DFT results

With r²SCAN+rVV10//rev-vdW-DF2, we obtain for the reaction N2H4* + F* → NH2NH* + HF* on Rh(111) precovered with 9.9 F per nm² (1.01 nm² cell) (remark: not checked against measurements; an adsorbed state may be short-lived; the slab's lower magnetic state isn't used) an energy of reaction with all species adsorbed separately of -0.14 eV.

With rev-vdW-DF2, we obtain for the reaction HCHO* → HCO* + H* on Ru(0001) precovered with 3.1 Me-amd per nm² (1.59 nm² cell, Me-amd: N,N'-dimethylacetamidinate) (remark: not checked against measurements; an adsorbed state may be short-lived) an energy of reaction with all species adsorbed separately of -0.37 eV.

With optB88-vdW//rev-vdW-DF2, we obtain for MoO2Cl2* + SiI3* → MoO2Cl* + SiClI3* over the Si-terminated (10-11) surface of the hexagonal polymorph of MoSi2 (remark: this method puts whole depositions too far uphill; the surface itself rearranges; an adsorbate has partly split) an energy of reaction with all species adsorbed separately of 0.74 eV.